Calculated properties

tetragonal CoMnSc in P4₁22, #91; r2SCAN; density: 5.84 g/cm³; formation energy ΔE_cp relative to the most competing phases: 13 meV/atom; E_coh per atom: 4.22 eV/atom; density of states at the Fermi level: 0.70 per eV per atom
SrLa7Cr4Ru4O24 in P1; r2SCAN; maximum on-site magnetic moment: 2.30 μB; saturation magnetisation μ_0M_s: 0.17 T; Fermi-level spin polarization magnitude: 100 %; ferromagnetic stabilization energy relative to the lowest competing magnetic order: -42 meV per magnetic atom